Calculated properties

interstitial C near the interface of SiO2 on the polar faces of 4H-SiC (model 3), 5.0 Å into the amorphous SiO2 from interface 2, the C face, (000-1), of 4H-SiC against SiO2, bonded to 1 O + 1 Si at charge +2, bonded to 1 O + 2 Si at charge -2
functional: TASK
remark: one site in one model; one charge is only metastable; includes a wider rearrangement of the stack; not converged with the cell's size; the same calculation in HSE06 missed its lab check
thermodynamic transition level ε(+2/0) relative to the 4H-SiC valence band maximum: -0.03 eV